Computed values

[DFT-r2SCAN] Ta5MoN6 (P-6, no. 174): resistivity at 300 K = 67.1 μΩ cm